C on O's site with added H near the interface of amorphous Al2O3 on amorphous In3GaZn2O8, 2.3 Å into the amorphous In3GaZn2O8 from interface 1; DFT-r2SCAN (remark: one site in one model; one charge is only metastable; the glass itself may hold the carrier; the passivant doesn't stay bonded at the defect; includes a wider rearrangement of the stack; an unsure charge correction; the same calculation in HSE06 missed its lab check); (+5/-1) charge transition level above the a-In3GaZn2O8 VBM 1.77 eV
regular Hf atom (as a self-trapping site) near the interface of amorphous HfO2 on amorphous In3GaZn2O8, 2.4 Å deep in the a-HfO2 layer measured from interface 1, bonded to 6 O; DFT-HSE06 (remark: one site in one model; the glass itself may hold the carrier; includes a wider rearrangement of the stack; involves a charge at which the stack's own anions bond to each other; not converged with the cell's size; this method missed its lab check); (+2/0) charge transition level above the a-In3GaZn2O8 VBM 0.46 eV; trap depth below the conduction band of amorphous In3GaZn2O8, +2/0 transition 1.80 eV; (+2/0) charge transition level above the a-HfO2 VBM 0.90 eV; trap depth below the conduction band of amorphous HfO2, +2/0 transition 4.65 eV